{"formula": "TbGeBi", "sg": "Cmcm, #63", "xc": "r2SCAN+rVV10", "bulk modulus [GPa]": 71}